Relaxed structures from a DFT study of interstitial O at the C core of the Frank partial of vacancy type in SiC (P63mc)

They can include metastable forms and reference structures, such as a clean host or a free molecule. Learned potentials proposed many of the starting structures, and made any amorphous part.

The defect in the dipole's cell (C360OSi360, charge -2), relaxed in r2SCAN:
721
Lattice="15.9459 -19.0004 0.0069 16.0182 19.0004 0.1043 0 0 12.3107" pbc="T T T"
Si 17.698 -13.541 0.03
C 17.713 -11.623 0.04
Si 15.938 -10.963 0.027
C 15.936 -9.069 0.032
Si 15.988 -5.926 0.045
Si 21.259 -10.868 0.065
C 21.253 -8.985 0.061
Si 19.474 -8.423 0.051
Si 24.798 -8.032 0.073
C 19.484 -6.54 0.057
C 24.802 -6.165 0.071
Si 21.24 -5.855 0.065
C 16.038 -4.059 0.062
C 21.256 -3.996 0.072
Si 17.802 -3.431 0.069
Si 12.555 -3.343 0.056
Si 22.995 -3.303 0.072
C 17.874 -1.562 0.084
C 12.688 -1.517 0.118
Si 16.137 -0.932 0.09
Si 21.355 -0.897 0.084
C 16.102 0.932 0.102
C 21.238 0.92 0.101
Si 14.367 1.546 0.117
Si 19.527 1.544 0.098
C 8.96 2.851 0.115
Si 5.34 2.997 0.062
C 14.278 3.407 0.106
C 19.484 3.42 0.094
Si 10.713 3.734 0.116
Si 21.252 3.966 0.091
Si 16.022 4.053 0.099
C 5.349 4.928 0.063
C 10.676 5.597 0.098
Si 7.105 5.757 0.083
C 16.001 5.929 0.092
Si 12.448 6.37 0.095
Si 17.767 6.565 0.088
C 7.122 7.662 0.074
C 12.463 8.251 0.086
Si 10.656 8.683 0.083
Si 15.988 9.075 0.082
C 10.662 10.564 0.073
Si 10.973 -0.883 0.157
C 11.013 0.906 0.206
Si 9.191 0.998 0.303
Si 6.328 0.255 1.313
C 8.003 -3.323 1.382
C 4.471 -0.345 1.44
C 16.763 -16.745 1.541
C 13.23 -14.034 1.539
C 9.729 -11.104 1.53
Si 13.283 -10.823 1.55
C 7.944 -8.4 1.504
Si 11.517 -8.157 1.535
C 11.53 -6.277 1.535
C 6.169 -5.679 1.489
Si 7.976 -5.234 1.457
C 2.627 -2.899 1.488
Si 4.455 -2.302 1.467
Si 0.759 0.329 1.517
C 6.324 2.311 1.549
Si 2.634 2.896 1.549
C 18.602 -14.182 1.572
Si 15.021 -13.483 1.551
Si 20.385 -13.484 1.601
C 15.04 -11.564 1.562
C 20.392 -11.564 1.603
Si 18.6 -10.979 1.584
C 18.597 -9.085 1.585
C 13.269 -8.932 1.554
C 23.925 -8.743 1.61
Si 16.83 -8.449 1.575
Si 22.12 -8.293 1.601
C 16.848 -6.564 1.583
C 22.12 -6.431 1.604
Si 18.615 -5.928 1.595
Si 13.348 -5.838 1.565
Si 23.868 -5.699 1.609
C 18.651 -4.061 1.606
C 13.411 -3.991 1.587
C 23.845 -3.885 1.612
Si 15.195 -3.418 1.602
Si 20.403 -3.395 1.611
Si 9.828 -3.024 1.566
Si 25.489 -2.951 1.614
C 29.11 -2.934 1.615
C 15.291 -1.555 1.627
C 20.491 -1.543 1.621
Si 24.219 -1.066 1.612
Si 13.569 -0.919 1.644
Si 18.738 -0.931 1.623
C 30.884 -0.304 1.624
C 25.287 0.468 1.604
Si 27.18 0.527 1.616
C 18.672 0.929 1.633
Si 22.189 1.48 1.645
Si 16.95 1.561 1.637
C 27.367 2.523 1.626
Si 29.175 3.026 1.633
Si 8.028 3.304 1.64
C 22.091 3.349 1.63
C 16.885 3.44 1.636
Si 23.878 3.78 1.621
Si 13.402 3.987 1.646
Si 18.639 4.049 1.632
C 8.02 5.217 1.627
C 23.93 5.639 1.623
C 13.364 5.839 1.635
C 18.635 5.929 1.627
Si 25.749 5.993 1.631
Si 9.77 6.096 1.634
Si 15.121 6.534 1.63
Si 20.416 6.493 1.624
C 9.793 7.981 1.623
Si 7.98 8.382 1.612
C 15.119 8.422 1.623
C 20.414 8.383 1.619
Si 23.99 8.707 1.619
Si 13.326 8.942 1.623
Si 18.655 9.071 1.619
C 13.317 10.842 1.615
C 18.641 10.974 1.612
Si 11.508 11.306 1.611
Si 22.204 11.406 1.609
Si 16.858 11.632 1.613
C 11.495 13.219 1.607
C 16.843 13.556 1.607
Si 13.215 14.094 1.609
Si 18.639 14.174 1.602
Si 14.966 16.758 1.608
C 9.965 -1.194 1.735
C 13.564 0.924 1.668
Si 11.827 1.501 1.709
C 11.669 3.317 1.656
C 8.773 -0.087 1.978
C 7.307 -0.578 2.623
Si 7.201 -2.532 2.897
Si 8.852 -7.87 3.039
C 8.848 -5.975 3.003
Si 5.321 -4.952 3.027
C 5.358 -3.003 3.001
C 1.725 -0.318 3.036
Si 3.576 0.315 3.021
C 14.034 -16.688 3.068
Si 15.854 -16.091 3.076
C 15.904 -14.164 3.09
Si 17.697 -13.542 3.105
Si 12.375 -13.299 3.078
C 17.711 -11.624 3.116
C 12.384 -11.383 3.086
Si 15.937 -10.963 3.104
Si 21.26 -10.866 3.139
Si 10.634 -10.58 3.072
C 15.937 -9.069 3.11
C 21.253 -8.984 3.137
C 10.605 -8.688 3.07
Si 14.181 -8.367 3.097
Si 19.474 -8.423 3.128
C 14.205 -6.492 3.104
C 19.483 -6.539 3.135
C 24.802 -6.164 3.149
Si 15.989 -5.927 3.122
Si 21.239 -5.854 3.143
Si 10.676 -5.59 3.07
C 16.041 -4.06 3.138
C 21.255 -3.996 3.15
C 10.735 -3.73 3.091
Si 17.805 -3.432 3.146
Si 12.573 -3.347 3.128
Si 24.446 1.26 3.139
C 3.578 2.248 3.075
Si 5.395 2.916 3.101
C 5.372 4.885 3.121
C 7.122 7.661 3.149
C 21.304 10.84 3.149
Si 19.54 11.583 3.149
C 14.149 13.496 3.148
C 19.534 13.507 3.14
Si 15.93 14.191 3.147
C 15.908 16.12 3.144
Si 17.731 16.756 3.137
Si 24.799 -8.031 3.15
Si 26.52 -5.251 3.153
Si 22.994 -3.302 3.15
C 26.491 -3.327 3.153
Si 28.156 -2.322 3.154
C 17.883 -1.564 3.161
C 12.737 -1.524 3.184
C 23.152 -1.418 3.152
Si 11.042 -0.879 3.215
Si 16.15 -0.934 3.166
Si 21.352 -0.897 3.162
C 28.073 -0.27 3.156
Si 29.947 0.355 3.161
C 16.126 0.929 3.178
C 21.234 0.92 3.179
Si 14.403 1.548 3.192
Si 19.521 1.543 3.175
C 8.986 2.85 3.193
C 24.704 3.1 3.158
Si 26.534 3.317 3.165
C 14.288 3.41 3.185
C 19.481 3.419 3.172
Si 10.733 3.741 3.194
Si 21.25 3.965 3.169
Si 16.029 4.055 3.177
C 26.602 5.249 3.172
C 10.682 5.601 3.175
Si 7.109 5.755 3.155
C 21.271 5.839 3.164
C 16.005 5.931 3.17
Si 23.072 6.312 3.161
Si 12.454 6.374 3.173
Si 17.77 6.566 3.166
C 23.072 8.193 3.157
C 12.465 8.253 3.164
C 17.765 8.463 3.159
Si 10.657 8.685 3.16
Si 21.32 8.944 3.156
Si 15.99 9.077 3.16
C 10.663 10.565 3.151
C 15.974 10.982 3.154
Si 14.173 11.555 3.153
C 11.077 0.913 3.272
Si 9.264 1.002 3.392
C 8.042 -3.377 4.448
Si 6.425 0.219 4.41
Si 7.996 -5.261 4.524
Si 4.48 -2.304 4.545
C 4.537 -0.352 4.532
C 16.774 -16.744 4.608
C 18.607 -14.185 4.639
C 13.23 -14.034 4.616
Si 15.022 -13.483 4.628
C 15.041 -11.565 4.639
C 9.729 -11.105 4.608
Si 13.284 -10.824 4.627
C 13.271 -8.933 4.631
C 7.946 -8.404 4.579
Si 11.52 -8.16 4.612
C 11.535 -6.281 4.612
Si 13.351 -5.84 4.643
C 6.178 -5.682 4.568
Si 9.864 -3.037 4.627
C 2.643 -2.895 4.567
Si 0.784 0.33 4.578
C 6.357 2.296 4.639
Si 2.647 2.892 4.61
Si 20.392 -13.493 4.657
C 20.394 -11.569 4.668
Si 18.602 -10.982 4.657
C 18.598 -9.086 4.663
C 23.925 -8.742 4.687
Si 16.83 -8.45 4.653
Si 22.12 -8.293 4.678
C 16.847 -6.564 4.663
C 22.12 -6.431 4.682
Si 18.614 -5.928 4.674
Si 23.868 -5.699 4.687
C 18.65 -4.061 4.686
C 13.418 -3.994 4.665
C 23.844 -3.885 4.689
Si 15.201 -3.42 4.68
Si 20.402 -3.395 4.69
Si 25.488 -2.95 4.691
C 29.113 -2.932 4.692
C 15.309 -1.559 4.706
C 20.49 -1.543 4.701
Si 24.218 -1.066 4.689
Si 13.593 -0.922 4.72
Si 18.737 -0.931 4.704
C 30.898 -0.302 4.693
C 25.286 0.468 4.682
Si 27.18 0.527 4.693
C 13.609 0.921 4.737
C 18.671 0.928 4.717
Si 22.187 1.48 4.722
Si 16.948 1.559 4.724
C 27.367 2.524 4.703
Si 29.176 3.027 4.71
Si 8.042 3.314 4.71
C 11.682 3.323 4.736
C 22.09 3.349 4.708
C 16.884 3.438 4.718
Si 23.877 3.78 4.699
Si 13.412 3.992 4.726
Si 18.638 4.048 4.712
C 8.022 5.223 4.699
C 23.93 5.639 4.701
C 13.368 5.843 4.713
C 18.635 5.929 4.706
Si 25.749 5.992 4.709
Si 9.773 6.099 4.71
Si 15.124 6.536 4.709
Si 20.416 6.493 4.703
C 9.794 7.983 4.7
Si 7.98 8.383 4.688
C 15.12 8.424 4.701
C 20.414 8.383 4.696
Si 23.99 8.705 4.696
Si 13.327 8.943 4.701
Si 18.655 9.072 4.697
C 13.318 10.843 4.693
C 18.643 10.976 4.691
Si 11.509 11.307 4.689
Si 22.206 11.403 4.686
Si 16.86 11.634 4.691
C 11.496 13.22 4.685
C 16.847 13.559 4.685
Si 13.217 14.095 4.686
Si 18.646 14.177 4.679
Si 14.971 16.76 4.683
C 10.075 -1.211 4.767
Si 11.89 1.51 4.769
C 8.912 -0.13 4.984
C 7.576 -0.688 5.632
Si 7.251 -2.584 5.957
C 14.038 -16.688 6.142
Si 15.86 -16.092 6.148
Si 10.636 -10.582 6.15
C 10.608 -8.692 6.148
Si 8.857 -7.881 6.115
C 8.856 -5.994 6.079
Si 10.681 -5.597 6.147
Si 5.329 -4.948 6.105
C 5.384 -2.987 6.081
C 1.725 -0.314 6.105
Si 3.568 0.329 6.092
C 3.572 2.26 6.141
C 15.908 -14.165 6.165
Si 17.702 -13.544 6.177
Si 12.376 -13.3 6.155
C 17.714 -11.626 6.191
C 12.385 -11.384 6.163
Si 15.939 -10.964 6.181
Si 21.26 -10.87 6.212
C 15.937 -9.07 6.188
C 21.252 -8.986 6.213
Si 14.18 -8.367 6.176
Si 19.473 -8.423 6.205
Si 24.799 -8.032 6.227
C 14.202 -6.491 6.186
C 19.483 -6.54 6.213
C 24.802 -6.165 6.226
Si 15.988 -5.927 6.203
Si 21.239 -5.855 6.22
Si 26.52 -5.25 6.23
C 16.038 -4.059 6.222
C 21.255 -3.996 6.228
C 10.743 -3.739 6.167
Si 12.58 -3.351 6.207
Si 17.803 -3.432 6.228
Si 22.994 -3.302 6.228
C 26.492 -3.327 6.229
Si 28.157 -2.321 6.23
C 17.879 -1.564 6.245
C 23.152 -1.418 6.23
Si 21.352 -0.897 6.241
C 28.076 -0.27 6.23
Si 29.952 0.356 6.232
Si 24.447 1.26 6.217
Si 5.374 2.96 6.161
C 24.704 3.1 6.236
Si 26.535 3.317 6.242
Si 21.251 3.965 6.247
C 5.365 4.908 6.184
C 26.602 5.249 6.25
Si 7.108 5.76 6.228
C 21.272 5.839 6.242
C 16.003 5.929 6.249
Si 23.073 6.312 6.239
Si 17.768 6.565 6.244
C 7.122 7.664 6.225
C 23.073 8.194 6.236
C 12.465 8.254 6.241
C 17.765 8.462 6.237
Si 10.657 8.685 6.238
Si 21.32 8.942 6.234
Si 15.99 9.077 6.239
C 10.662 10.565 6.228
C 21.305 10.838 6.226
C 15.974 10.983 6.231
Si 14.174 11.556 6.231
Si 19.543 11.585 6.227
C 14.15 13.497 6.225
C 19.54 13.512 6.219
Si 15.931 14.193 6.223
C 15.91 16.122 6.22
Si 17.734 16.759 6.21
C 12.764 -1.532 6.262
Si 11.078 -0.884 6.28
Si 16.144 -0.935 6.254
C 11.163 0.911 6.31
C 16.116 0.929 6.271
C 21.235 0.92 6.258
Si 14.387 1.545 6.291
Si 19.523 1.543 6.256
C 8.991 2.877 6.264
C 14.281 3.407 6.271
C 19.482 3.419 6.251
Si 10.738 3.751 6.274
Si 16.025 4.053 6.259
C 10.684 5.606 6.253
Si 12.454 6.375 6.251
Si 9.387 1.072 6.364
C 7.516 -0.441 7.141
C 8.054 -3.426 7.512
C 6.176 -5.688 7.646
Si 8.002 -5.298 7.603
C 2.644 -2.885 7.641
Si 4.48 -2.269 7.618
C 16.772 -16.744 7.684
C 18.608 -14.183 7.717
C 13.232 -14.034 7.693
Si 15.024 -13.484 7.704
Si 20.39 -13.487 7.736
C 15.042 -11.565 7.716
C 20.395 -11.566 7.747
C 9.73 -11.105 7.687
Si 18.602 -10.982 7.735
Si 13.284 -10.824 7.705
C 18.597 -9.086 7.74
C 13.27 -8.932 7.71
C 7.948 -8.401 7.66
Si 16.83 -8.45 7.731
Si 11.518 -8.159 7.693
C 16.847 -6.564 7.742
C 11.529 -6.278 7.696
Si 13.348 -5.838 7.726
Si 9.858 -3.038 7.691
C 4.435 -0.303 7.652
Si 0.772 0.331 7.651
C 6.257 2.435 7.728
Si 2.643 2.896 7.688
C 23.924 -8.742 7.765
Si 22.119 -8.295 7.756
C 22.12 -6.432 7.759
Si 18.614 -5.929 7.752
Si 23.868 -5.699 7.764
C 18.65 -4.061 7.765
C 13.409 -3.991 7.754
C 23.845 -3.886 7.766
Si 15.193 -3.418 7.764
Si 20.402 -3.395 7.769
Si 25.489 -2.951 7.768
C 29.112 -2.932 7.768
C 15.29 -1.556 7.797
C 20.489 -1.543 7.78
C 10.021 -1.203 7.792
Si 24.219 -1.066 7.767
Si 13.567 -0.922 7.817
Si 18.736 -0.931 7.785
C 30.892 -0.303 7.767
C 8.85 -0.069 7.78
Si 6.151 0.503 7.826
C 25.288 0.468 7.759
Si 27.182 0.527 7.769
C 13.563 0.92 7.845
C 18.671 0.929 7.797
Si 22.19 1.48 7.799
Si 16.948 1.56 7.807
C 27.369 2.524 7.78
Si 29.178 3.026 7.786
Si 8.009 3.317 7.79
C 11.659 3.31 7.826
C 22.091 3.349 7.785
C 16.884 3.438 7.798
Si 23.878 3.78 7.776
Si 13.395 3.982 7.811
Si 18.639 4.048 7.79
C 8.015 5.225 7.776
C 23.931 5.64 7.779
C 13.36 5.836 7.792
C 18.634 5.929 7.784
Si 25.75 5.992 7.787
Si 9.766 6.097 7.788
Si 15.119 6.533 7.787
Si 20.416 6.493 7.781
C 9.793 7.981 7.778
Si 7.979 8.382 7.766
C 15.118 8.421 7.778
C 20.414 8.383 7.774
Si 23.991 8.706 7.776
Si 13.325 8.941 7.779
Si 18.655 9.071 7.774
C 13.317 10.842 7.77
C 18.643 10.975 7.766
Si 11.508 11.306 7.767
Si 22.203 11.398 7.764
Si 16.86 11.635 7.768
C 11.496 13.22 7.762
C 16.848 13.561 7.762
Si 13.216 14.095 7.763
Si 18.646 14.184 7.754
Si 14.969 16.759 7.758
Si 11.82 1.491 7.884
Si 7.188 -2.687 8.975
C 14.036 -16.689 9.219
Si 15.857 -16.093 9.227
C 15.908 -14.165 9.243
Si 12.377 -13.299 9.232
C 12.385 -11.383 9.241
Si 10.635 -10.581 9.228
C 10.604 -8.688 9.228
Si 8.852 -7.874 9.202
C 8.844 -5.979 9.175
Si 10.67 -5.586 9.231
Si 5.314 -4.966 9.182
C 5.34 -2.991 9.158
C 1.676 -0.315 9.195
Si 3.48 0.336 9.201
C 3.548 2.271 9.239
Si 17.701 -13.542 9.258
C 17.715 -11.624 9.27
Si 15.939 -10.963 9.259
Si 21.26 -10.869 9.294
C 15.937 -9.069 9.266
C 21.252 -8.986 9.292
Si 14.18 -8.367 9.254
Si 19.473 -8.423 9.283
Si 24.798 -8.032 9.305
C 14.202 -6.491 9.265
C 19.484 -6.541 9.29
C 24.801 -6.165 9.303
Si 15.987 -5.926 9.281
Si 21.24 -5.855 9.298
Si 26.519 -5.251 9.307
C 16.037 -4.059 9.301
C 21.256 -3.997 9.306
C 10.716 -3.72 9.255
Si 17.802 -3.432 9.306
Si 12.555 -3.342 9.29
Si 22.994 -3.303 9.305
C 26.492 -3.328 9.307
Si 28.156 -2.323 9.307
C 17.875 -1.563 9.324
C 12.68 -1.515 9.348
C 23.153 -1.418 9.307
Si 16.139 -0.933 9.334
Si 21.354 -0.897 9.319
C 28.074 -0.27 9.307
O 6.665 0.239 9.339
Si 29.948 0.355 9.31
C 16.109 0.931 9.349
C 21.237 0.92 9.335
Si 24.449 1.26 9.294
Si 19.525 1.544 9.334
C 8.908 2.814 9.342
Si 5.341 3.011 9.284
C 24.706 3.1 9.313
Si 26.536 3.317 9.32
C 14.28 3.406 9.348
C 19.483 3.42 9.328
Si 21.252 3.965 9.324
Si 16.023 4.053 9.336
C 5.351 4.934 9.289
C 26.603 5.249 9.327
C 10.665 5.587 9.331
Si 7.107 5.76 9.313
C 21.272 5.839 9.32
C 16.001 5.929 9.326
Si 23.073 6.312 9.317
Si 12.442 6.365 9.329
Si 17.767 6.565 9.322
C 7.122 7.664 9.306
C 12.461 8.248 9.319
C 23.073 8.194 9.315
C 17.764 8.462 9.314
Si 10.655 8.683 9.316
Si 21.32 8.942 9.313
Si 15.988 9.076 9.315
C 10.662 10.564 9.306
C 21.303 10.839 9.305
C 15.973 10.981 9.308
Si 14.173 11.554 9.308
Si 19.538 11.58 9.304
C 14.148 13.495 9.302
C 19.529 13.507 9.295
Si 15.928 14.19 9.3
C 15.902 16.118 9.296
Si 17.721 16.757 9.287
Si 10.959 -0.885 9.372
Si 9.052 0.909 9.436
C 10.937 0.899 9.407
Si 14.377 1.545 9.37
Si 10.687 3.715 9.352
C 7.993 -3.332 10.615
C 7.944 -8.4 10.741
C 6.166 -5.682 10.725
Si 7.975 -5.251 10.691
C 2.622 -2.897 10.72
Si 4.441 -2.285 10.715
Si 0.749 0.33 10.743
C 16.761 -16.744 10.769
C 18.601 -14.178 10.803
C 13.232 -14.034 10.771
Si 15.024 -13.484 10.783
Si 20.381 -13.473 10.831
C 15.041 -11.565 10.794
C 20.391 -11.558 10.833
C 9.729 -11.104 10.764
Si 18.599 -10.978 10.815
Si 13.284 -10.823 10.783
C 18.596 -9.084 10.818
C 13.268 -8.931 10.788
C 23.925 -8.743 10.843
Si 16.829 -8.449 10.809
Si 22.119 -8.295 10.834
Si 11.516 -8.155 10.77
C 16.848 -6.564 10.818
C 22.12 -6.432 10.837
C 11.526 -6.273 10.773
Si 18.615 -5.929 10.829
Si 13.345 -5.835 10.802
Si 23.868 -5.699 10.842
C 18.651 -4.061 10.841
C 13.403 -3.987 10.827
C 23.845 -3.886 10.844
Si 15.187 -3.416 10.839
Si 20.403 -3.395 10.845
Si 9.821 -3.029 10.795
Si 25.489 -2.951 10.846
C 29.109 -2.934 10.846
Si 24.22 -1.066 10.844
C 4.352 -0.323 10.753
Si 6.074 0.437 10.808
C 25.289 0.467 10.836
Si 27.182 0.527 10.847
Si 2.629 2.901 10.782
Si 7.979 8.382 10.846
C 13.316 10.841 10.847
C 18.641 10.974 10.845
Si 11.508 11.305 10.844
Si 22.202 11.401 10.843
Si 16.857 11.632 10.846
C 11.495 13.219 10.84
C 16.841 13.556 10.84
Si 13.214 14.093 10.841
Si 18.636 14.175 10.835
Si 14.964 16.757 10.838
C 15.27 -1.552 10.866
C 20.49 -1.543 10.856
Si 13.539 -0.919 10.884
Si 18.738 -0.93 10.86
C 30.88 -0.304 10.851
C 13.52 0.923 10.9
C 18.672 0.93 10.872
Si 11.76 1.482 10.932
Si 22.192 1.481 10.877
Si 16.949 1.562 10.879
C 6.239 2.403 10.863
C 27.369 2.523 10.858
Si 29.177 3.026 10.865
Si 7.995 3.299 10.881
C 11.647 3.304 10.89
C 22.092 3.35 10.863
C 16.886 3.44 10.873
Si 23.879 3.78 10.854
Si 13.386 3.979 10.88
Si 18.639 4.049 10.867
C 8.011 5.215 10.86
C 23.931 5.64 10.856
C 13.356 5.833 10.868
C 18.634 5.929 10.861
Si 25.75 5.993 10.865
Si 9.763 6.092 10.867
Si 15.116 6.531 10.863
Si 20.416 6.493 10.858
C 9.792 7.979 10.856
C 15.117 8.42 10.855
C 20.414 8.383 10.852
Si 23.99 8.707 10.855
Si 13.324 8.94 10.856
Si 18.654 9.07 10.852
C 9.931 -1.2 10.961
C 8.712 -0.092 11.165
C 7.243 -0.561 11.823
Si 7.162 -2.5 12.117
C 8.837 -5.963 12.248
C 5.337 -3.002 12.235
C 14.033 -16.689 12.301
Si 15.853 -16.092 12.311
C 15.905 -14.165 12.324
Si 12.376 -13.299 12.31
C 12.384 -11.382 12.318
Si 10.634 -10.578 12.305
C 10.602 -8.684 12.304
Si 14.18 -8.366 12.33
Si 8.848 -7.865 12.277
C 14.203 -6.49 12.339
Si 10.668 -5.584 12.309
Si 5.311 -4.951 12.261
C 10.713 -3.721 12.334
C 1.664 -0.319 12.284
Si 3.469 0.324 12.287
C 3.54 2.265 12.325
Si 26.519 -5.251 12.385
C 26.491 -3.328 12.385
Si 28.156 -2.323 12.386
C 23.154 -1.418 12.384
C 28.072 -0.271 12.388
Si 29.945 0.354 12.394
Si 24.449 1.26 12.371
C 24.705 3.1 12.391
Si 26.535 3.317 12.398
C 26.602 5.249 12.405
C 21.272 5.839 12.397
Si 23.073 6.312 12.395
C 23.072 8.193 12.392
C 17.764 8.461 12.392
Si 21.319 8.943 12.39
C 21.303 10.84 12.383
C 15.973 10.98 12.386
Si 14.172 11.553 12.385
Si 19.538 11.582 12.382
C 14.146 13.493 12.381
C 19.528 13.506 12.373
Si 15.925 14.188 12.379
C 15.898 16.116 12.376
Si 17.713 16.754 12.372
